{"compound": "otherwise H-covered Si(001)-2×1", "system": "band of the symmetric B-H stretch of BH2 bonded to Ge and Si (one mode per cell) at the reacting site after the step BH3(g) → BH2* + H* (at the two atoms of one dimer (bare Si and bare Ge)), 2.4 nm² cell", "method": "GGA-PBEsol", "remark": "not checked against measurements; the product may have lower forms", "per-cell infrared absorption intensity for light polarized normal to the surface [km/mol]": 12}
{"compound": "SiO2(101) (α-cristobalite, 4.9 single silanols/nm²)", "system": "band of the torsion of OH bonded to Si (one mode per cell) at the reacting site before the step O-MoCl4* + H2O → O-MoCl3(OH)* + HCl (earlier: MoCl5 binds at O-H and loses Cl as HCl), slab model with a cell area of 1.6 nm²", "method": "GGA-PBEsol", "remark": "not checked against measurements", "per-cell infrared absorption intensity for light polarized normal to the surface [km/mol]": 0.2}